DFT results

Compound, System, Theory, Remark, Result
the aqueous oxidation of the Ge-Ge bond of GeH2(GeH3)-GeH3 (a cluster model of germanium) by H2O2, "no further explicit waters, etchant at 1 mol/L, one-step oxidation", LC-ωPBE-D3(BJ)/SMD//B3LYP-D4, "this method missed its lab check; a closed shell was kept, though an open one is lower", "G_TS − G_reactants (separated reactants) for making 2 Ge-O bonds, breaking Ge-Ge and O-O and transferring H, at 25 °C 221.5 kJ/mol"
the aqueous oxidation of the Si-B bond of SiH2(OH)-BH3⁻ (a cluster model of boron-doped silicon) by H2O2 with HF, "3 further explicit waters, etchant at 1 mol/L, its parts already together, one-step oxidation", ωB97M-V/SMD//B3LYP-D4, "this method missed its lab check; probably too high, as this functional overestimates saddles with a long O-O bond", "free-energy barrier relative to infinitely separated reactants, Si-O forms, B-O forms, Si-B breaks, O-O breaks, H transfer, 25 °C 133.8 kJ/mol"
the aqueous oxidation of the Ge-H bond of GeH(SiH3)2-H (a cluster model of SiGe) by H2SO5, "3 further explicit waters, etchant at 1 mol/L, its parts already together, one-step oxidation", ωB97M-V/C-PCM//B3LYP-D4, "this method missed its lab check; probably too high, as this functional overestimates saddles with a long O-O bond", "ΔG‡ relative to separated reactants for Ge-O bond formation, H-O bond formation, Ge-H bond breaking, O-O bond breaking and H transfer, 25 °C 144.3 kJ/mol"
the aqueous cleavage of the Y-O bond of Y(OH)2(H2O)-OSi(OH)3 (a cluster model of a silicate of Y) by water, "3 further explicit waters, in pure water, hydrolysis", r2SCAN-D4/SMD//B3LYP-D4, "this method missed its lab check; includes the metal's uptake of water; the metal may hold too few waters; forms with a further bridge, which can be much lower, were left out", G(TS) − ΣG(isolated reactants) for Y–O bond cleavage at 25 °C -20.8 kJ/mol
hydrolysis of the Si–Cl bond in Si(SiH₃)₃–Cl (a cluster model of halogen-etched silicon) in aqueous solution, "1 further explicit water, in pure water, direct path with no adduct", LC-ωPBE-D3(BJ)/SMD//B3LYP-D4, "this method missed its lab check; no saddle was found, so a constrained structure stands in for it", "Gibbs energy of activation Δ‡G at 25 °C referenced to the separated reactants (Si–O bond making, Si–Cl bond breaking, hydrogen transfer) 89.8 kJ/mol"